DFT results

Within HSE06 on r2SCAN geometries, an O atom (bonded to 2 In and 1 Zn at 1.94 to 2.08 Å) in amorphous InGaZnO4 (cooled at 3 K/ps) (defect-free, quenched sample 2) (remark: such values missed their lab check; a learned potential made the glass) is found to have a quadrupole coupling C_Q of ¹⁷O of 5.25 MHz.